With transition-state theory on r²SCAN+rVV10, we obtain for the reaction O-H* + Ru(EtCp)2 → O-Ru(EtCp)* + EtCpH (Ru(EtCp)2 = bis(ethylcyclopentadienyl)ruthenium) at a full inhibitor layer of 1,3-dimethylimidazol-2-ylidene (bound by IMe + H* → C5H9N2*; 0.7 per nm²) on a-SiO2 with a surface OH coverage of 4.1 per nm² (1.45 nm² supercell, gas pressure 10 Pa) (remark: not checked against measurements; one patch of a glass that a learned potential made; the slab has a lower form; with estimated vibrations) a log10 of the product desorption prefactor in s⁻¹ (250 °C) of 20.5.